Simulation summary

PBEsol gives the (11-20) surface of CdZnS2 (P3m1) (5.9 Å film) an ionization energy of 6.12 eV.
PBEsol gives a nanosheet of BN (P-6m2) (number of layers: 1) an ionization energy of 5.91 eV.
optB88-vdW predicts that an ordered Sc0.75In0.25N(010) slab (C2/m) (6.5 Å slab) has an ionization energy of 4.16 eV.
PBEsol predicts that an IrSbTe(100) slab (Pca2_1) (16.0 Å slab) has an ionization energy of 4.85 eV.
revTPSS predicts that a (100)-oriented slab of MgSiO3 (with a thickness of about 10 Å, orientation given in the ordered crystal's own axes) has an ionization energy of 6.49 eV.
PBE predicts that a monoclinic ZnWO4(001) slab (7.4 Å slab) has an ionization energy of 7.59 eV.
PBE+D3(BJ) predicts that a nanosheet of InSbSeTe2 (R3m) (number of layers: 1) (remark: doubtful) has an ionization energy of 5.32 eV.
PBE predicts that the (010) surface of BaSr4O5 (Immm) (7.8 Å film) has an ionization energy of 3.28 eV.
optB88-vdW predicts that the (010) face of GaAl2P3 (gallium aluminum phosphide) (Cc) (5.8 Å slab) has an ionization energy of 5.54 eV.
HSE06@PBE gives a Ga3AlP2As2(010) slab (Cm) (9.9 Å slab) an ionization energy of 5.60 eV.
PBE predicts that the (100) face of TaNbO5 (tantalum niobium oxide) (Pmn2_1) (3.8 Å slab) has an ionization energy of 6.56 eV.
PBE predicts that a nanosheet of SnSe2 (tin selenide) has an ionization energy of 6.04 eV.